r2SCAN run on intermetallic V2W3 [P-1, #2] finished: enthalpy of formation = -0.1 eV atom⁻¹
r²SCAN+rVV10 run on beta-CsBiS2 [P21/c] finished: elastic constant C11 = 26.3 GPa, elastic constant C12 = 16.4 GPa, elastic constant C13 = 10.0 GPa, elastic constant C22 = 46.4 GPa, elastic constant C23 = 18.5 GPa, elastic constant C33 = 45.5 GPa
r2SCAN run on TaNiCu2 [Pmmn] finished: abs(CQ) for Ni = 10.4 MHz, max. NQR freq. (Ni) = 5.57 MHz, principal component of the electric field gradient at the copper site = 1.85 ×10²¹ V/m², EFG asymmetry parameter η at the Cu site = 0.27, abs(CQ) for Cu = 9.82 MHz, max. NQR freq. (Cu) = 4.97 MHz
r²SCAN+rVV10 shifted to the HSE06 gap run on Zn3(AsO4)2·8H2O [C2/m, #12] finished: refractive index n (λ → ∞) = 1.65, electronic part of the relative permittivity (εel) = 2.73, 589 nm refractive index = 1.67, long-wavelength birefringence = 0.034, birefringence at 589 nm = 0.034, Abbe number Vd = 62; vs experiment: refractive index = 1.638 (koettigite, at 589 nm)
r2SCAN run on Li4NH [I4_1/a, #88] finished: elastic constant C16 = 17.5 GPa
r2SCAN run on intermetallic Y2MgPd4Ga3 [P-4m2, #115] finished: calculated energy gap = 0.0 eV
r2SCAN run on intermetallic ZrFe4Ag [F-43m, #216] finished: 400–700 nm absorption cross section per volume of a sphere in water in the small-particle limit = 16 μm²/μm³, 700–1350 nm absorption cross section per volume of a sphere in water in the small-particle limit = 4.0 μm²/μm³
r2SCAN run on intermetallic HfPdPtIn [F-43m, #216] finished: D(EF) = 0.49 per eV per atom